First-principles data

A germanium-on-silicon substitution neighboring a nitrogen vacancy defect (Ge_Si–Vac_N) in beta-Si3N4 (at the N site with 3 Si neighbors (average distance 1.74 Å), spin moment 0 μB in the -1 charge state and 1 μB in the -2 charge state, with the -1 charge state in a metastable structure) was studied in HSE06 (remark: such energies were too low in their lab check), where its vertical optical emission energy, conduction band to defect, charge -1 before capture equals 0.13 eV, its vertical electron photoionization energy of the defect in charge state -2 equals 2.09 eV, its vertical optical emission energy, defect to valence band, charge -2 before capture equals 3.68 eV and its Franck-Condon photoionization energy for hole release from charge -1 equals 5.63 eV.